the gas-phase dissociation GaMe2I⁻ → GaMeI + CH3⁻ was studied in ωB97M-V//ωB97X-D3(BJ) (remark: not checked against measurements), where its 0 K dissociation energy equals 3.73 eV. MoF3(NH2)⁺ → MoF2(NH2)⁺ + F (gas phase) was studied in ωB97M-V//ωB97X-D3(BJ) (remark: not checked against measurements), where its 0 K dissociation energy equals 4.76 eV. the gas-phase dissociation RuMe⁺ → Ru + CH3⁺ was studied in ωB97M-V//ωB97X-D3(BJ) (remark: not checked against measurements; a ground state's spin is unsure; an atom's spin-orbit lowering may be too small), where its 0 K dissociation energy equals 4.58 eV. Within ωB97M-V//ωB97X-D3(BJ), the RuH(CO)4⁺ + H dissociation channel of the isolated, rearranged RuH2(CO)4⁺ ion (remark: not checked against measurements) is found to have a 0 K dissociation energy of 1.89 eV. the unimolecular decomposition ZnCl(NiPr2)⁻ → NiPr2 + ZnCl⁻ in vacuum was studied in ωB97M-V//ωB97X-D3(BJ) (remark: not checked against measurements), where its 0 K dissociation energy equals 1.26 eV. the gas-phase dissociation Ir(PMe3)⁺ → Ir + PMe3⁺ was studied in ωB97M-V//ωB97X-D3(BJ) (remark: not checked against measurements; unsure, as CCSD(T) disagrees; includes a large, rough spin-orbit shift), where its 0 K dissociation energy equals 3.80 eV. the gas-phase dissociation SiHMeCl⁺ → SiMeCl + H⁺ was studied in ωB97M-V//ωB97X-D3(BJ) (remark: not checked against measurements), where its 0 K dissociation energy equals 8.64 eV. Within ωB97M-V//ωB97X-D3(BJ), the gas-phase dissociation WHCl3⁺ → WHCl2⁺ + Cl (remark: not checked against measurements) is found to have a 0 K dissociation energy of 4.12 eV. the Si(CF3)Cl2 + Cl⁺ dissociation channel of isolated Si(CF3)Cl3⁺ was studied in ωB97M-V//ωB97X-D3(BJ) (remark: not checked against measurements), where its 0 K dissociation energy equals 6.95 eV. formation of rearranged SiCl(C2H4)⁺ from SiCl2(C2H4)⁺ by Cl-atom loss in the gas phase was studied in ωB97M-V//ωB97X-D3(BJ) (remark: not checked against measurements), where its 0 K dissociation energy equals 3.11 eV. the unimolecular decomposition of the isolated SnF(OH)2 cation to SnF(OH) + OH⁺ was studied in ωB97M-V//ωB97X-D3(BJ) (remark: not checked against measurements), where its 0 K dissociation energy equals 5.92 eV. Within ωB97M-V//ωB97X-D3(BJ), the gas-phase dissociation CBrI3⁺ (rearranged) → CBrI2 + I⁺ (remark: not checked against measurements) is found to have a 0 K dissociation energy of 2.82 eV. Within ωB97M-V//ωB97X-D3(BJ), the gas-phase dissociation RuMe(CO)⁻ → Ru(CO)⁻ + CH3 (remark: not checked against measurements; a ground state's spin is unsure) is found to have a 0 K dissociation energy of 2.49 eV. Within ωB97M-V//ωB97X-D3(BJ), the gas-phase dissociation TeH(NEtMe)⁺ → TeH⁺ + NEtMe (remark: not checked against measurements; the ion is at best metastable) is found to have a 0 K dissociation energy of 3.25 eV. the gas-phase dissociation Si(OMe)2(OtBu)⁻ → Si(OMe)(OtBu) + OCH3⁻ was studied in ωB97M-V//ωB97X-D3(BJ) (remark: not checked against measurements), where its 0 K dissociation energy equals 2.69 eV. the gas-phase dissociation B(OEt)2⁻ → B(OEt)⁻ (as loosely held pieces) + OEt was studied in ωB97M-V//ωB97X-D3(BJ) (remark: not checked against measurements; a structure keeps a stray imaginary mode), where its 0 K dissociation energy equals 3.18 eV. the gas-phase dissociation InEtCl2⁻ → InEtCl⁻ + Cl was studied in ωB97M-V//ωB97X-D3(BJ) (remark: not checked against measurements), where its 0 K dissociation energy equals 3.50 eV. the gas-phase dissociation WOI⁺ → WI⁺ + O was studied in ωB97M-V//ωB97X-D3(BJ) (remark: not checked against measurements), where its 0 K dissociation energy equals 6.78 eV. the gas-phase reaction RuH2F2⁻ → RuHF2⁻ + H was studied in ωB97M-V//ωB97X-D3(BJ) (remark: not checked against measurements), where its 0 K dissociation energy equals 2.44 eV. the unimolecular decomposition LaI2(OH)⁻ → OH + LaI2⁻ in vacuum was studied in ωB97M-V//ωB97X-D3(BJ) (remark: not checked against measurements), where its 0 K dissociation energy equals 5.26 eV. Within ωB97M-V//ωB97X-D3(BJ), the gas-phase dissociation AsOBr⁻ → AsO + Br⁻ (remark: not checked against measurements) is found to have a 0 K dissociation energy of 1.36 eV. the gas-phase dissociation nPrCOOH⁺ (rearranged) → CH3CH2CHC(O)OH⁺ (rearranged) + H (parent molecule: butyric acid) was studied in ωB97M-V//ωB97X-D3(BJ) (remark: not checked against measurements), where its 0 K dissociation energy equals 1.25 eV. the gas-phase dissociation SbMe2(iPr)⁺ → SbMe(iPr)⁺ + CH3 was studied in ωB97M-V//ωB97X-D3(BJ) (remark: not checked against measurements), where its 0 K dissociation energy equals 2.09 eV. Within ωB97M-V//ωB97X-D3(BJ), the gas-phase dissociation Cu(OH)(dmap)⁺ → Cu(dmap) + OH⁺ (dmap: 1-dimethylamino-2-propoxo) (remark: not checked against measurements; a ground state's spin is unsure; the ion is at best metastable) is found to have a 0 K dissociation energy of 8.00 eV. Within ωB97M-V//ωB97X-D3(BJ), the gas-phase dissociation WSF3⁻ → WSF2⁻ + F (remark: not checked against measurements) is found to have a 0 K dissociation energy of 5.49 eV. the unimolecular decomposition of the isolated NH2OH cation to NH2 + OH⁺ (parent molecule: hydroxylamine) was studied in ωB97M-V//ωB97X-D3(BJ) (remark: not checked against measurements), where its 0 K dissociation energy equals 6.59 eV. the gas-phase dissociation Ir(SiH3)(CO)⁻ → Ir(SiH3)⁻ + CO was studied in ωB97M-V//ωB97X-D3(BJ) (remark: not checked against measurements; includes a large, rough spin-orbit shift), where its 0 K dissociation energy equals 2.59 eV. the unimolecular decomposition of the isolated CH3CHF cation to CHF + CH3⁺ (parent molecule: 1-fluoroethyl radical) was studied in ωB97M-V//ωB97X-D3(BJ) (remark: not checked against measurements), where its 0 K dissociation energy equals 5.72 eV. the gas-phase dissociation Mo(NtBu)2Cl2⁺ → Mo(NtBu)2Cl + Cl⁺ was studied in ωB97M-V//ωB97X-D3(BJ) (remark: not checked against measurements), where its 0 K dissociation energy equals 8.87 eV. Within ωB97M-V//ωB97X-D3(BJ), the gas-phase dissociation AsH2(SMe)⁺ → AsH2⁺ + SMe (remark: not checked against measurements) is found to have a 0 K dissociation energy of 3.12 eV. Within ωB97M-V//ωB97X-D3(BJ), the gas-phase dissociation LaEtCl2⁻ → LaCl2 + C2H5⁻ (remark: not checked against measurements) is found to have a 0 K dissociation energy of 3.93 eV. Within ωB97M-V//ωB97X-D3(BJ), the gas-phase dissociation ZrCpF2⁺ → ZrCpF⁺ + F (remark: not checked against measurements) is found to have a 0 K dissociation energy of 5.93 eV.